Calculated properties

BaCa₂Y₆O₁₂ in P6̄ by DFT (r2SCAN) -> constant-volume specific heat capacity at 298 K 0.462 kJ/(kg K)
Tl₃Ga₉O₂S₁₃ in P6̄ by DFT (r2SCAN) -> constant-volume specific heat capacity at 298 K 0.352 kJ/(kg K)
Mg₆CdZnO₈ in P4/mmm by DFT (r2SCAN) -> constant-volume specific heat capacity at 298 K 0.697 kJ/(kg K)
defect chalcopyrite CdAl₂Te₄ in I4̄ by r2SCAN+rVV10 -> constant-volume specific heat capacity at 298 K 0.242 kJ/(kg K)
bismuth(III) arsenate (BiAsO₄) in I4₁/a by DFT (r2SCAN) -> constant-volume specific heat capacity at 298 K 0.326 kJ/(kg K)
BaInIO₆ in P312 by DFT (r2SCAN) -> constant-volume specific heat capacity at 298 K 0.359 kJ/(kg K)
Sr₂YGaS₅ in Cmc2₁ by DFT (r2SCAN) -> constant-volume specific heat capacity at 298 K 0.420 kJ/(kg K)
lead(IV) fluoride (PbF₄) in I4/mmm by r2SCAN+rVV10 -> constant-volume specific heat capacity at 298 K 0.380 kJ/(kg K)
Cd2OS in Cmc21 by DFT (r2SCAN) -> constant-volume specific heat capacity at 298 K 0.329 kJ/(kg K)
Ag4HfTe4 in I-42m by r2SCAN+rVV10 -> constant-volume specific heat capacity at 298 K 0.195 kJ/(kg K)
trinickel diborate kotoite by r2SCAN+U -> constant-volume specific heat capacity at 298 K 0.605 kJ/(kg K)
Co3(C2O4)(SeO3)2 in C2/m by r2SCAN+U -> constant-volume specific heat capacity at 298 K 0.570 kJ/(kg K)
AgCuF₆ in R3̄ by DFT (r2SCAN) -> constant-volume specific heat capacity at 298 K 0.588 kJ/(kg K)
BaLa₂MnSe₅ in I4/mcm by r2SCAN+rVV10 -> constant-volume specific heat capacity at 298 K 0.251 kJ/(kg K)
LiHgPS₄ in I4̄ by DFT (r2SCAN) -> constant-volume specific heat capacity at 298 K 0.408 kJ/(kg K)
BaNbO₂N in P4mm by DFT (r2SCAN) -> constant-volume specific heat capacity at 298 K 0.361 kJ/(kg K)